Calculated properties

crystal & space group & case & theory & remark & result \\
\hline
Ta$_4$Nb$_4$CoRu & Cmmm & - & HSE06 & - & calculated VBM–CBM gap 0.00 eV \\
TiCu3 & Pm-3m & - & optB88-vdW & - & elastic stiffness constant C$_{12}$ 119.8 GPa; elastic stiffness constant C$_{44}$ 51.33 GPa; max. atomic spin moment m$_s$ 0.744 Bohr magnetons; ν$_{VRH}$ 0.408 \\
SnSb2S2Te2 & R3m & +0.8% uniaxial strain along [1-100] & LDA & - & average volume per atom 26.6 Å³/atom \\
LiIr & P-6m2 & - & PBEsol & doubtful & average Fermi velocity 4.898 10⁵ m/s \\